Q: What does r²SCAN give for orthorhombic Fe1 Ir1 Ni4 (Cmmm)?
A: The avg. Bader vol. (Fe) is 9.5 Å^3, the avg. Bader vol. (Ni) is 10.7 Å^3 and the avg. Bader vol. (Ir) is 16.6 Å^3.

Q: What does r²SCAN give for YIr3Cu2 (P6/mmm)?
A: The abs(m_spin) on Ir (SOC) is 0.00 μ_B.

Task: estimate the r2SCAN+rVV10 result for recoil-free γ-ray resonance absorption by tin-119 in monoclinic As3 Au1 Sn2 (Cc).
Answer: average Mössbauer isomer shift (IS) referenced to CaSnO3 or SnO2 2.04 mm/s

Task: estimate the r²SCAN result for tetragonal Bi2O3 (bismuth trioxide) (P42/nmc).
Answer: average Bader charge of Bi 1.88 e and average Bader charge of O -1.25 e

Task: estimate the r²SCAN result for orthorhombic Mn1 Na1 Pa1 S4 (Imma).
Answer: Mn–S nearest-neighbor distance 2.57 angstrom, Pa–S nearest-neighbor distance 2.60 angstrom and Na–S nearest-neighbor distance 2.67 angstrom

Task: estimate the r2SCAN+U result for Ag2FeNpO6 (C2/m).
Answer: net spin moment 0.00 μB per atom

Task: estimate the r2SCAN with spin–orbit coupling result for orthorhombic Ca1 F1 Li1 O6 Ta2 (Imma).
Answer: spin-orbit-induced spin splitting in the valence band 0.00 meV, valence-band spin-splitting coefficient α 0.00 eV Å, CB spin splitting 0.00 meV and spin-splitting parameter α of the conduction band 0.00 eV Å

Q: What does r²SCAN give for Y2Pt2Al (C2/c)?
A: The ε2^inter(0.5 eV) is 67, the ε2^inter(0.75 eV) is 50, the ε2^inter(1 eV) is 38, the ε2^inter(1.25 eV) is 28, the ε2^inter(1.5 eV) is 22 and the ε2^inter(2 eV) is 15.

Task: estimate the r²SCAN result for rhombohedral Pt3 Rh1 Sb8 (R-3).
Answer: Sb 5p PDOS per atom integrated over occupied states 3.2 and band center ε_5p − EF of occupied Sb states -3.10 eV

Task: estimate the r²SCAN result for recoil-free γ-ray resonance absorption by neptunium-237 in monoclinic Cl4 Cs3 Np1 O2 (C2/c).
Answer: isomer shift at Np nuclei (NpAl2 standard) -20 mm/s

Task: estimate the r²SCAN result for tetragonal Al17 Pd8 Si4 (I41/a).
Answer: Pd 4d PDOS per atom integrated over occupied states 9.3, band center ε_4d − EF of occupied Pd states -4.87 eV, Al 3p PDOS per atom integrated over occupied states 2.1, band center ε_3p − EF of occupied Al states -4.56 eV, Si 3p PDOS per atom integrated over occupied states 2.8 and band center ε_3p − EF of occupied Si states -4.70 eV

Task: estimate the r²SCAN result for rhombohedral Ba3 Na1 O6 Ru1 (R-3c).
Answer: shear modulus 45.5 GPa, Young's modulus (Y) 118 GPa, Poisson's ratio σ 0.29, density ρ 5.95 g cm⁻³, bulk modulus (K) 93.2 GPa and elastic anisotropy (universal index) 0.10